Calculated properties

compound & space group & system & method & remark & result \\
\hline
cubic gallium(III) phosphide & - & - & r2SCAN meta-GGA & signs depend on the cell's orientation & r$_{41}$^el -1.92 pm/V \\
K$_{2}$Ge(IO$_{3}$)$_{6}$ & #148 & temp. 300 K & r2SCAN meta-GGA & - & median phonon MFP for thermal transport 14 nm; κ-weighted median phonon speed 2.0 km s⁻¹; median phonon lifetime (heat-carrying modes) 6.5 ps \\
zinc molybdenum oxide (ZnMo$_{2}$O$_{7}$) & #4 & - & r2SCAN meta-GGA & - & mean atomic volume 18.1 Å³/atom \\
strontium yttrium iridium oxide (Sr$_{3}$YIrO$_{6}$) & #167 & temp. 300 K & r2SCAN meta-GGA & - & frequency at which the normalised accumulated lattice thermal conductivity reaches 50% 73 1/cm; frequency at which the normalised accumulated lattice thermal conductivity reaches 90% 161 1/cm \\
zinc-blende aluminium arsenide & - & electron carriers & r2SCAN with spin–orbit coupling & - & thermopower at 600 K for a doping level of 1e+18 cm⁻³ -550 μV/K; thermopower at 600 K for a doping level of 1e+19 cm⁻³ -354 μV/K; thermopower at 600 K for a doping level of 1e+20 cm⁻³ -170 μV/K; thermopower at 600 K for a doping level of 1e+21 cm⁻³ -57 μV/K \\
LaNiP & P63/mmc & - & r2SCAN meta-GGA & - & Drude plasma energy 2.4 eV; rms Fermi velocity √⟨v_F²⟩ 0.29 ×10⁶ m/s; spin-summed density of states at the Fermi energy 0.50 per eV per atom; λ 0.33; electron-phonon coupling parameter for transport 0.33; energy below which phonons contribute 50% of the transport coupling constant λ$_{tr}$ 16 meV \\
barium indium telluride (BaIn$_{2}$Te$_{4}$) & #66 & temp. 300 K & r2SCAN+rVV10 & - & grain-interior phonon thermal conductivity parallel to a at 100 nm grain size 1.4 W/m-K; phonon thermal conductivity in the b direction inside one 100 nm grain 0.89 W/m-K; κ$_{L}$ along c in a single 100 nm grain 0.80 W/m-K \\
CsNaTe & P4/nmm & electrons & HSE06 with spin–orbit coupling & - & maximum power factor divided by relaxation time at 300 K 2.2 ×10¹⁰ W/(m K² s); maximum power factor divided by relaxation time at 600 K 8.1 ×10¹⁰ W/(m K² s); maximum power factor divided by relaxation time at 900 K 16 ×10¹⁰ W/(m K² s) \\